Simulation summary

DFT-PBE predicts that cubic CsPbF3 in Pm-3m, cubic (-2% biaxial strain in the (001) plane) has a calculated bandgap energy of 2.64 eV.